Computed values

| compound | method | theoretical smallest direct gap [eV] |
|---|---|---|
| witherite (barium carbonate) | HSE06@PBE | 6.422 |